Calculated properties

| Crystal | Space group | System | Theory | Remark | Result |
|---|---|---|---|---|---|
| barium nickel oxide BaNiO2 | #63 | substitutional manganese on the nickel site, in the growth that favours it most | r2SCAN with HSE06 band edges | - | formation energy with Fermi level at valence band top (charge +1) -0.35 eV; formation energy with Fermi level at valence band top (charge 0) 0.92 eV |
| Cd5OS4 | #119 | cadmium vacancy defect, site 4e at 0 0 0.22 | r2SCAN with HSE06 band edges | further charges may be stable | unpaired electrons (charge -1) 1 |
| praseodymium plutonium nitride Pr2PuN4 | #55 | - | r2SCAN shifted to the HSE06 gap | 4f levels left out | direct absorption at 589 nm 35 per μm |
| Cu2TiSe3 | C2/m | - | r²SCAN | - | electron polaron mass 1.5 m_e |
| intermetallic HfMn4Al | #216 | - | r²SCAN | - | Curie Weiss temperature -1650 K |
| Cu2ZnSnSe3S | #1 | - | r²SCAN | - | rms displacement along one axis at 0 K (Cu) 0.054 Å; rms displacement along one axis at 0 K (Zn) 0.049 Å; rms displacement along one axis at 0 K (Sn) 0.039 Å; rms displacement along one axis at 0 K (Se) 0.043 Å; rms displacement along one axis at 0 K (S) 0.051 Å |
| NbVO5 | Pnma | O vacancy, site 4a at 0 0 0 | r2SCAN with HSE06 band edges | further charges may be stable; The perfect crystal gains by a distortion that a defect or a carrier set off in another calculation, so it is probably unstable at 0 K, and these numbers are for the undistorted form | transition level below conduction band (+2/+1) 0.15 eV |
| KPuO2(CO3) | #194 | at 300 K | r²SCAN | - | four phonon percent of heat carrying phonons scattering 13; tunnelling percent of conductivity 6 |
| Bi2TeS2 | #160 | substitutional lead on the bismuth site, site 3a at 0 0 0.21 | DD-RSH-CAM | - | transition level above valence band (+3/-1) 0.23 eV; transition level below conduction band (+3/-1) 0.85 eV |
| lithium strontium osmium nitride Li3SrOsN3 | #148 | Os-189 Moessbauer spectrometry | r²SCAN | - | quadrupole coupling (Os) 4.65 mm/s; field gradient Vzz (Os) 6.52 ×10²¹ V/m²; field gradient's asymmetry (Os) 0.06 |
| intermetallic AuIn6Bi2 | #10 | - | r2SCAN+rVV10 | - | field gradient Vzz (Au) -1.65 ×10²¹ V/m²; field gradient's asymmetry (Au) 0.81; quadrupole coupling size (Au) 21.8 MHz; highest NQR line (Au) 12.0 MHz |
| Cu2ZnIn2S5 | Cm | - | r²SCAN | - | rms displacement at 298 K (In, a) 0.103 Å; rms displacement at 298 K (In, b) 0.102 Å; rms displacement at 298 K (In, c) 0.106 Å; rms displacement at 298 K (S, a) 0.099 Å; rms displacement at 298 K (S, b) 0.099 Å; rms displacement at 298 K (S, c) 0.098 Å |